{"compound": "Ca-Pt-Au-Al compound Ca₂Pt₅AuAl₄", "space_group": "Cmmm", "system": "+0.75% strain applied along the [001] axis", "method": "DFT (PBEsol)", "energy relative to the unstrained cell [meV/atom]": 0.734, "uniaxial stress, positive in tension [GPa]": 1.635}
{"compound": "gallium antimonide (GaSb)", "system": "under biaxial strain of -3% in the (110) plane", "method": "r²SCAN+D4", "energy relative to the unstrained cell [meV/atom]": 20.13, "mean in-plane stress, positive in tension [GPa]": -3.875}
{"compound": "SnCd4Se5", "space_group": "I-4", "system": "+2% biaxial strain in the (001) plane", "method": "DFT (PBEsol)", "energy relative to the unstrained cell [meV/atom]": 2.219, "mean in-plane stress, positive in tension [GPa]": 0.587}
{"compound": "scandium indium aluminum nitride (ScInAl₂N₄)", "space_group": "R3m", "system": "+1.5% biaxial strain parallel to (0001), zero out-of-plane strain", "method": "GAM", "energy relative to the unstrained cell [meV/atom]": 6.344, "mean in-plane stress, positive in tension [GPa]": 6.929}
{"compound": "TiCuB", "space_group": "Cmcm", "system": "-1.5% biaxial strain in the (001) plane", "method": "MACE-MPA-0 (machine-learned potential)", "energy relative to the unstrained cell [meV/atom]": 4.924, "mean in-plane stress, positive in tension [GPa]": -4.975}
{"compound": "Sr₅Se₄Te", "space_group": "Immm", "system": "+1.2% strain applied along the [001] axis", "method": "DFT (PBEsol)", "energy relative to the unstrained cell [meV/atom]": 0.818, "uniaxial stress, positive in tension [GPa]": 0.704}
{"compound": "Mn-Rh-Ga compound MnRh₂Ga", "space_group": "Fm3̄m", "system": "uniaxial ε_[001] = +1.5%, ε⊥ = 0", "method": "MACE-MPA-0 (machine-learned potential)", "energy relative to the unstrained cell [meV/atom]": 2.433, "uniaxial stress, positive in tension [GPa]": 3.634}
{"compound": "monoclinic HfMo₂O₈", "space_group": "C2/c", "system": "under biaxial strain of +2% in the (001) plane", "method": "PET-MAD-S 1.6 (machine-learned potential)", "energy relative to the unstrained cell [meV/atom]": 5.933, "mean in-plane stress, positive in tension [GPa]": 3.542}
{"compound": "Cd3ZnS3Te", "space_group": "P3m1", "system": "-3% biaxial strain in the (0001) plane", "method": "r2SCAN meta-GGA", "energy relative to the unstrained cell [meV/atom]": 13.63, "mean in-plane stress, positive in tension [GPa]": -2.833}
{"compound": "silver cadmium tin sulfide (Ag₂CdSnS₄)", "space_group": "Pm", "system": "+4.5% strain applied along the [100] axis", "method": "PET-OMat-S (machine-learned potential)", "energy relative to the unstrained cell [meV/atom]": 8.829, "uniaxial stress, positive in tension [GPa]": 2.506}
{"compound": "InSbTe₃", "space_group": "R3m", "system": "[11̄00]–[0001] shear strain: +1.5%", "method": "r²SCAN+D4", "energy relative to the unstrained cell [meV/atom]": 0.095, "shear stress [GPa]": 0.064}
{"compound": "CsKAg₂ZrS₄", "space_group": "P2", "system": "under biaxial strain of +2.4% in the (010) plane", "method": "r²SCAN+D3(BJ)-ATM", "energy relative to the unstrained cell [meV/atom]": 5.407, "mean in-plane stress, positive in tension [GPa]": 1.239}
{"compound": "rhombohedral Al4C3", "space_group": "R-3m", "system": "-3% biaxial strain in the (10-10) plane", "method": "DFT (PBEsol)", "energy relative to the unstrained cell [meV/atom]": 24.78, "mean in-plane stress, positive in tension [GPa]": -11.83}
{"compound": "Na2SiSeO6", "space_group": "R3", "system": "+1.5% biaxial strain in the (11-20) plane", "method": "DFT (PBEsol)", "energy relative to the unstrained cell [meV/atom]": 2.913, "mean in-plane stress, positive in tension [GPa]": 2.838}
{"compound": "Y₂O₂Se", "space_group": "P3̄m1", "system": "+3.6% biaxial strain parallel to (0001), zero out-of-plane strain", "method": "r2SCAN meta-GGA", "energy relative to the unstrained cell [meV/atom]": 34.39, "mean in-plane stress, positive in tension [GPa]": 8.229}
{"compound": "cesium bismuth oxide (Cs₂Bi₂O₅)", "space_group": "P1", "system": "-1.5% strain applied along the [100] axis", "method": "MACE-MPA-0+D3(BJ) (machine-learned potential)", "energy relative to the unstrained cell [meV/atom]": 0.939, "uniaxial stress, positive in tension [GPa]": -0.885}
{"compound": "mercury cadmium oxide (HgCd₃O₄)", "space_group": "Pmmm", "system": "+1.5% strain applied along the [010] axis", "method": "DFT (PBEsol)", "energy relative to the unstrained cell [meV/atom]": 0.740, "uniaxial stress, positive in tension [GPa]": 1.203}
{"compound": "Li2LaAlO4", "space_group": "I-42m", "system": "+0.8% biaxial strain in the (110) plane", "method": "r²SCAN+D3(BJ)", "energy relative to the unstrained cell [meV/atom]": 0.832, "mean in-plane stress, positive in tension [GPa]": 1.479}
{"compound": "Mg₅S₄Te", "space_group": "I4̄m2", "system": "under biaxial strain of +0.75% in the (001) plane", "method": "DFT (PBEsol)", "energy relative to the unstrained cell [meV/atom]": 0.320, "mean in-plane stress, positive in tension [GPa]": 0.277}
{"compound": "cadmium mercury zinc telluride (Cd₃HgZn₂Te₆)", "space_group": "Cm", "system": "+3% biaxial strain parallel to (100), zero out-of-plane strain", "method": "PET-MAD-S 1.6 (machine-learned potential)", "energy relative to the unstrained cell [meV/atom]": 14.93, "mean in-plane stress, positive in tension [GPa]": 2.283}
{"compound": "wurtzite BeSe", "space_group": "P6₃mc", "system": "[11̄00]–[112̄0] shear strain: +3%", "method": "GFN1-xTB (tight binding)", "energy relative to the unstrained cell [meV/atom]": 3.327, "shear stress [GPa]": 2.086}
{"compound": "rhodium aluminum sulfide (RhAl₃S₆)", "space_group": "R3̄", "system": "uniaxial ε_[0001] = +1.6%, ε⊥ = 0", "method": "DFT (PBEsol)", "energy relative to the unstrained cell [meV/atom]": 1.656, "uniaxial stress, positive in tension [GPa]": 1.935}
{"compound": "ThSi2-type YSi₂", "system": "+3% biaxial strain parallel to (110), zero out-of-plane strain", "method": "PET-OMat-S (machine-learned potential)", "energy relative to the unstrained cell [meV/atom]": 19.54, "mean in-plane stress, positive in tension [GPa]": 5.118}
{"compound": "ZnGa₂GeN₄", "space_group": "I4̄2m", "system": "under biaxial strain of +3% in the (001) plane", "method": "r2SCAN meta-GGA", "energy relative to the unstrained cell [meV/atom]": 15.00, "mean in-plane stress, positive in tension [GPa]": 6.875}